We ran MGGAC on a Ni-for-Cu substitution (2-fold site) in CuSbS2 (#2) (1 in every 8 substituted) and found that its net spin moment of the cell is 1.024 μB and its largest spin moment on one atom is 0.875 μB.

We ran hybrid DFT (HSE06) on Zn substituting for As (3-fold site) in Cd2GeAs4 (Pnma) (1 in 16) (remark: doubtful: the run may have ended in a false, metastable or unconverged electronic or spin state) and found that its calculated widest gap near the Fermi level is 0.500 eV.

When ordered Hg0.5Zn0.5S (#122) is calculated with PET-OMAD-S (machine-learned potential), the bulk modulus is 67 GPa.

We ran r2SCAN+rVV10 on a 2D sheet of SnI2 (#12) (2-layer) and found that its mean distance to the nearest neighbour is 3.184 Å, its height between the outermost atoms is 10.78 Å and its mean spacing of the layers is 7.051 Å.

We ran DFT (r2SCAN) on an Al-for-Sn substitution in AuSnBi (#156) (1 in every 9 substituted) and found that its lattice constant a is 4.292 Å, its lattice constant c is 5.051 Å, its mean distance from the doped site to its 3 nearest neighbours is 2.546 Å and its change in volume per atom is -0.899 %.

We ran DFT-PBEsol on CoPt3Cu2 (Pmm2) and found that its volume is 13.3 Å³/atom.

We ran PET-OMat-S (machine-learned potential) on a neutral Ti-on-Co antisite in Ti2Ta2Co (#139) (25-atom host supercell, chemical potentials taken from the elemental phases) (remark: doubtful: it relaxed to a cell whose proportions differ from the given one's by over 8%) and found that its formation energy is 1.55 eV.

When TiAg2(10-11) (#191) (film thickness 6.7 Å) is calculated with hybrid DFT (HSE06), the calculated band gap is 0.00 eV.

We ran AM05 on a neutral Mg-on-Sb antisite in Mg2Pt5Sb (#55) (32-atom simulation cell) and found that its density of states within about 0.4 eV of the Fermi level is 0.280 states/eV per atom.

When an O-for-F substitution (site 2 of 3) in CsY2F7 (#65) (1 in every 21 substituted) is calculated with AM05, the net spin moment of the cell is 1 μB and the largest spin moment on one atom is 0.727 μB.

When a neutral Ti monovacancy in K2TiS3 (#15) (24-atom host supercell, chemical potentials taken from the elemental phases) is calculated with DFT-PBEsol, the formation energy is 5.61 eV.

We ran DFT-PBEsol on YIrBi(10-10) (#189) (film thickness 6.6 Å) and found that its surface energy is 1.16 J/m2.

We ran PET-OMAD-S (machine-learned potential) on a neutral Ir monovacancy in V6IrAl (#200) (32-atom host supercell, chemical potentials taken from the elemental phases) and found that its formation energy is 4.96 eV.

We ran DFT-PBEsol on Sr3Ta2TiO9 (#164) and found that its formation energy is -3.10 eV/atom.

We ran DFT-PBEsol on SrYAuSe3 (#11) and found that its elastic Debye temperature is 201.5 K.

When Sc6ReO12(11-20) (#148) (film thickness 9.2 Å) is calculated with HISS, the net magnetic moment is 0.05 μB/atom.